First-principles data

compound & symmetry & system & functional & remark & result \\
\hline
gas-phase dissociation Hf(OMe)3⁻ → Hf(OMe)2 + OCH3⁻ & - & - & ωB97M-V//ωB97X-D3(BJ) & not checked against measurements & E$_{diss}$ at 0 K 3.59 eV \\
amorphous indium-gallium oxide (1:1 In:Ga) & - & Ga atom (neighbours O at 1.90, 1.92, 1.94 and 1.97 Å; H at 1.68 Å; nearest metal Ga at 3.11 Å; 1.68 Å from the defect) at an O vacancy holding two H (charge 0; as two H on metals; the missing O was bonded to 1 In and 2 Ga; nearest metals Ga at 1.8 Å, In at 2.1 Å, Ga at 2.9 Å, Ga at 3.0 Å and Ga at 3.3 Å) & LAK on r²SCAN geometries & such values missed their lab check; a learned potential made the glass; includes a lasting rearrangement of the glass & ⁷¹Ga NMR quadrupolar coupling parameter C_Q 23.5 MHz; quadrupole asymmetry parameter η 0.58 \\
methylated silica glass (SiCOH) with three Si atoms for every two methyl groups (simulation cell Si$_{27}$C$_{18}$O$_{45}$H$_{54}$) & - & over 5 cells of 144 atoms & rev-vdW-DF2 on r²SCAN+rVV10 geometries & the glass is a bond-switching model & calculated median electronic gap at k = 0 including band tails 5.34 eV \\
Cd3 Sc1 & No. 194 & r2SCAN structure & PBEsol + Boltzmann transport with a constant mean free path & not checked against measurements & transverse orbital magnetoresistance Δρ/ρ at Bλ = 100 T nm (averaged over three axes) 1.7 %; transverse orbital magnetoresistance Δρ/ρ at Bλ = 1000 T nm (averaged over three axes) 57 %; longitudinal orbital MR (three-axis average, field × mean free path = 100 T nm) 0.62 %; longitudinal orbital MR (three-axis average, field × mean free path = 1000 T nm) 14 % \\
niobium substituted on the hafnium site at the 180° domain wall on (010) in ferroelectric Pca2_1 HfO$_{2}$ & - & with the tetragonal pattern kept and the polar layers in register, charge +1, defect at (0, 0, 0) of the non-polar parent's cell, one defect per 53 Å² of wall & r²SCAN+rVV10 & - & shortest bond length of Nb at its most favorable position at the domain wall 1.90 Å; Nb Bader charge at the energetically favoured wall site 2.89 e; shortest bond length of Nb in the energetically favoured domain 1.90 Å; Bader partial charge of the niobium atom in its preferred domain 2.89 e \\
gaseous Rh(C2H4)(CO) & - & name: carbonyl(ethylene)rhodium & r²SCAN-D4//ωB97X-D3(BJ) & not checked against measurements & vertical ionisation energy (VIE) 8.26 eV; electron affinity (vertical) 1.46 eV; electron affinity E(optimized neutral) − E(optimized anion) 1.70 eV; first VDE of the corresponding monoanion 1.83 eV \\
a free-standing (010) film of 6 cation layers cut from polar orthorhombic (Pca21) ZrO2 & - & polar axis c, at -3% biaxial strain, bare & r²SCAN+rVV10 & not checked against measurements & interplanar spacing of cation planes 1 and 2, indexed from the surface with the higher vacuum energy level 2.689 Å; interplanar spacing of cation planes 2 and 3, indexed from the surface with the higher vacuum energy level 2.768 Å; interplanar spacing of cation planes 3 and 4, indexed from the surface with the higher vacuum energy level 2.412 Å; interplanar spacing of cation planes 4 and 5, indexed from the surface with the higher vacuum energy level 2.756 Å; interplanar spacing of cation planes 5 and 6, indexed from the surface with the higher vacuum energy level 2.651 Å \\
iridium & No. 225 & Ag replacing Ir at the coherent twin interface with (111) twin plane & PBEsol on r²SCAN geometries & not checked against measurements & E$_{seg}$ at the site nearest the fault plane, negative for binding -0.162 eV \\
otherwise uncovered Si$_{0.5}$Ge$_{0.5}$(001)-2×1, commensurate with the silicon lattice at −2.0% strain & - & reaction SiH2CH3* → SiH(CH3)* + H* (decomposition of an adsorbed fragment; the group's H moves to a surface Si atom that is three or more bonds from its site, and its Si atom bonds to a surface Ge atom that is two bonds from its site) at the two atoms of one dimer (Si-SiH2CH3 and Si-H), 2.36 nm² cell & transition-state theory on r²SCAN+rVV10 & this method missed its lab check on barriers; a spin crossing wasn't calculated; a state with two lone dangling bonds may have a lower, spin-polarized form; a structure isn't fully relaxed; one random arrangement of the alloy & log10(k/s⁻¹) from the start of the reaction path at 400 °C 6.1; log10(k/s⁻¹) from the start of the reaction path at 600 °C 7.7; log10(k/s⁻¹) from the start of the reaction path at 800 °C 8.7; log10(k/s⁻¹) from the start of the reaction path at 1000 °C 9.4 \\
reaction AcOH(g) → CH$_{3}$CO(g) + OH(g) & - & parent molecule: acetic acid & B2GP-PLYP-D3(BJ)//ωB97X-D3(BJ) & not checked against measurements & energy required to break the bond at T = 0 K 4.56 eV \\
interstitial H in a non-crystalline In-Ga-Zn mixed oxide (In:Ga:Zn = 1:1:2 by moles of metal) & - & charge +1, as a hydroxyl whose O is bonded to Zn at 1.97 Å, Zn at 2.00 Å, Zn at 2.38 Å, with the next O 1.79 Å from H & r2SCAN & a learned potential made the glass; this method's wavenumbers just missed their lab check & harmonic vibrational frequency of the O-H stretch 3421 cm^-1; d(O–H) 0.982 Å; Bader charge of H 0.62 e \\
C_i near the SiO$_{2}$/4H-SiC interface, polar (0001) and (000-1) faces & - & 2.1 Å into the amorphous SiO2 from interface 1, the Si face, (0001), of 4H-SiC against SiO2, bonded to 1 O at charge +2, bonded to 1 H + 1 O + 1 Si at charge -1, Fermi level at the VBM of 4H-SiC, against graphite & HSE06 & one site in one model; the defect moves or rebonds away from this site; not checked against measurements & formation energy (q = 0) 2.75 eV; formation energy (q = -1) 6.48 eV \\
diamond cubic silicon & - & substitutional Re, net spin 2 μB at charge +1 and 1 μB at charge 0 & r2SCAN & one charge would lose its carrier to a band; such values missed their lab check & reorganization energy in charge state +1, from the optimized geometry of charge state 0 0.04 eV; Huang-Rhys parameter for charge state +1, from the relaxed geometry of charge state 0 1.2; effective mode energy in charge state +1, one-dimensional +1/0 configuration coordinate 34 meV; reorganization energy in charge state 0, from the optimized geometry of charge state +1 0.05 eV; Huang-Rhys parameter for charge state 0, from the relaxed geometry of charge state +1 1.3; effective mode energy in charge state 0, one-dimensional +1/0 configuration coordinate 35 meV \\
In-Ga-Zn oxide (amorphous, 1:1:4 metal atomic ratio) & - & Zn atom (bonded to 4 O; 3.50 Å from the defect) at an O vacancy holding one H (charge -1; as H on metal; the missing O was bonded to 1 In and 2 Zn; nearest metals Zn at 1.9 Å, Zn at 1.9 Å, In at 2.5 Å, Zn at 3.0 Å and Ga at 3.1 Å) & r2SCAN & not checked against measurements; a learned potential made the glass; metals trap two of the electrons, and in HSE06 such forms are almost never as stable as charge +1; includes a lasting rearrangement of the glass; without the cell's charged background, about 0.2 eV higher per unit of positive charge; with the core hole its sign may differ & initial-state contribution to the Zn 1s binding energy shift from the average over Zn atoms in the defect-free film 0.22 eV; initial-state contribution to the Zn 1s binding energy shift, referenced to the same atom with no defect present 0.04 eV \\
a-Al$_{2}$O$_{3}$ with an areal fluorine density of 7.2×10¹⁴ cm⁻² & - & ligand transfer F* + SiCl4 → Cl* + SiFCl3, which hands Cl to a top Al atom (originally bonded to 2 O and 2 F), 1.11 nm² cell & r²SCAN+rVV10 & one patch of a glass that a learned potential made; the surface is metastable, as it has a lower form & atomic charge of the reacting Al atom at the transition state from Bader analysis 2.60 e; atomic charge of the reacting F atom at the transition state from Bader analysis -0.88 e; atomic charge of the reacting Si atom at the transition state from Bader analysis 3.02 e; atomic charge of the reacting Cl atom at the transition state from Bader analysis -0.77 e \\
gallium nitride & No. 186 & wurtzite structure, in tension along [0001], other stresses relaxed & r2SCAN & not checked against measurements & critical engineering strain ε$_{c}$ at peak tensile stress 13.4 % \\
the gas-phase reaction ZrCl4(AsH3) → ZrCl4 + AsH3 & - & - & ωB97M-V//PBE0-D3(BJ) & not checked against measurements & reaction enthalpy for bond cleavage at 298 K 28.5 kJ mol⁻¹; reaction free energy at 298 K and 1 bar -11 kJ mol⁻¹; reaction free energy at 500 K and 1 bar -39 kJ mol⁻¹; reaction free energy at 700 K and 1 bar -67 kJ mol⁻¹ \\
dissociative ionization of gas-phase GaHCl$_{2}$ by electron impact to give GaHCl⁺ + Cl + 2e⁻ & - & - & r²SCAN-D4//ωB97X-D3(BJ) & not checked against measurements & minimum energy thermochemically required for the reaction at 0 K 11.96 eV \\
4H-SiC (P63mc) doped with bismuth to 3.0×10²¹ cm⁻³ (6.25% of the carbon sites) & - & periodic array of neutral dopants, site beside 4 Si (hexagonal), at the undoped r2SCAN lattice, site symmetry 3m, no spin-orbit coupling & r2SCAN & not checked against measurements; another form is close in energy, and other methods may prefer it; the conduction band edge is ill-defined & shift on doping of the fourth-lowest level into which the conduction band edge splits (minority spin) 0.214 eV; spectral weight of the fourth-lowest level into which the conduction band edge splits (minority spin) 13 %; shift on doping of the fifth-lowest level into which the conduction band edge splits (minority spin) 0.389 eV; spectral weight of the fifth-lowest level into which the conduction band edge splits (minority spin) 34 % \\
bond-breaking step that turns adsorbed AlHCl$_{2}$ into adsorbed AlHCl plus chlorine adatom on Al/Ni-terminated NiAl(110) & - & - & rev-vdW-DF2 & this method puts whole depositions too far uphill & surface reaction energy ΔE, each adsorbate in its own cell 0.46 eV \\
reaction Al(CH3CH(CH2)CH3)Cl2* → Al(CH3CH(CH2)CH3)Cl* + Cl* on Al3Sc(111) & - & - & non-spin-polarized r²SCAN+rVV10//rev-vdW-DF2 & the same calculation in rev-vdW-DF2 missed its lab check; these minima needn't be the lowest & E$_{a}$,fwd (from the adjacent pre-TS minimum) 0.118 eV; activation energy for the back reaction from the local minimum just after the saddle point 0.373 eV \\
wurtzite-type AlN with calcium substituted on 16.7% and titanium on 16.7% of the cation sites & - & (0001) film at +2% biaxial strain, one quasi-random Al32Ca8Ti8N48 cell, single domain & PBEsol & not checked against measurements & elastic tensor component C$_{11}$ 254 GPa; elastic tensor component C$_{12}$ 116 GPa; elastic tensor component C$_{13}$ 108 GPa; elastic tensor component C$_{33}$ 183 GPa; elastic tensor component C$_{44}$ 89 GPa \\
amorphous HfO$_{2}$ with 6.7 OH/nm² & - & reaction O-H* + HfCp(NMe2)3 → O-Hf(C5H5)(NMe2)2* + HNMe2 (HfCp(NMe2)3 = (cyclopentadienyl)tris(dimethylamido)hafnium) at a full inhibitor layer of pyrrole (bound by pyrrole + OH* → C4H4N* + H2O; 3.3 per nm²), 1.19 nm² cell, gas at 10 Pa & transition-state theory on r²SCAN+rVV10 & not checked against measurements; one patch of a glass that a learned potential made; with estimated vibrations & log10 of the prefactor of the reaction from the adsorbed state in s⁻¹ at 250 °C 8.1; log10 of the first-order rate constant for reaction of the adsorbed species, in s⁻¹, at 250 °C -8.3 \\
elementary step OC(O)CFO* + * → CFC(O)O* + O* on Cu(111) & - & - & optB88-vdW//rev-vdW-DF2 & the same calculation in rev-vdW-DF2 missed its lab check & activation energy from the adsorbed reactant 2.39 eV \\